Calculated properties

compound; symmetry; system; method; remark; result; lab value
orthorhombic AgAlSe2; Amm2; -; HSEsol; -; theoretical E_gap 0.00 eV; AgAlSe2 (chalcopyrite, I-42d): band gap 2.55 eV
orthorhombic Br3CsPb; Pnma; under uniaxial strain of -0.8% in the [010] direction; MGGAC; -; median photon energy of the optical transitions 7.143 eV; -
monoclinic ordered Zr0.5Ti0.5PdSi2; Pm; -; r2SCAN; -; near-Fermi-level density of states (DOS, window half-width ≈ 0.2 eV) 0.382 states/eV per atom; -
2H β-GaSe; -; under uniaxial strain of +2% in the [11-20] direction; MACE-MPA-0+D3(BJ) (machine-learned potential); -; "strain energy per atom 2.371 meV atom⁻¹; uniaxial tensile stress (negative in compression) 1.510 GPa"; -
hexagonal COScY; P63mc; at the lattice parameters of YAlCO; ωB97X; -; "photon energy at which the absorption coefficient reaches 10 μm⁻¹ 7.215 eV; reflectance at 589 nm 13.65 %; 589 nm refractive index 2.172; extinction coefficient κ (λ = 589 nm) 0.000; 193 nm refractive index 2.656; extinction coefficient κ (λ = 193 nm) 0.000"; -
trigonal As2Co2Ti; P-3m1; under uniaxial strain of +1.5% in the [1-100] direction; r2SCAN; -; strain averaged over the two transverse directions -0.532 %; -
trigonal Al2LaLuO6; P-3m1; -; PBEsol; -; atomic volume 12.3 Å^3/atom; -
orthorhombic BiPbPd6; Amm2; -; vdW-DF2; doubtful: it includes the strain energy of another functional's geometry; energy relative to the P4/mmm ordering -0.151 meV atom⁻¹; -
tetragonal LaO2TeY; I4mm; -; BLYP; -; orientationally averaged effective hole mass (harmonic average) 0.515 m₀; -
cubic CO2; Pa-3; at 4 GPa; PBEsol; doubtful; orientationally averaged effective hole mass (harmonic average) 3.474 m₀; -
rhombohedral ordered Zr0.25Ti0.75Se2; R-3m; -; LDA; doubtful: it includes the strain energy of another functional's geometry; formation energy -1.16 eV atom⁻¹; -
tetragonal NbSe; P4/nmm; -; SevenNet-0 (machine-learned potential); doubtful: it relaxed to a cell whose proportions differ from the given one's by over 8%; "elastic constant C11 124.3 GPa; elastic constant C12 42.62 GPa; elastic constant C13 -6.42 GPa; elastic constant C33 10.61 GPa; elastic constant C44 -6.25 GPa"; -